Calculated properties

Co1 F9 Fe2 Rb3 [P4/mmm, No. 123] | DFT-r2SCAN | magnetization M: 0.35 μ_B/atom
Sb1 Tm1 [P6₃/mmc, No. 194] | DFT-PBE | magnetization M: 0.76 μ_B/atom
Cr2 S3 [R-3, No. 148], fixed Cr₂Se₃ cell | DFT-PBE | magnetization M: 1.20 μ_B/atom
Eu1 S1 Se1 Tl1 [R3m, No. 160], fixed YbTlSSe cell | DFT-PBE | magnetization M: 1.56 μ_B/atom